Computed values

## MnPt2Se6, neutral Se vacancy (next to 1 Mn and 2 Pt) in a sheet, 27-atom cell
DFT-r2SCAN results
work function: 5.4 eV